PBEsol on HSE06 geometries run on bixbyite In2O3 (Ia-3), substitutional carbon on the oxygen site next to substitutional fluorine on the oxygen site, charge 0, spin 1/2, about C1 symmetry, nucleus: In with 1 C at 2.11 Å and 4 O at 2.14 to 2.28 Å, 2.11 Å from the atom with the most spin (remark: this charge is never the stable one) finished: e²Qq/h of ¹¹⁵In = -419 MHz, atomic spin population (Voronoi partitioning) = 0.007 electrons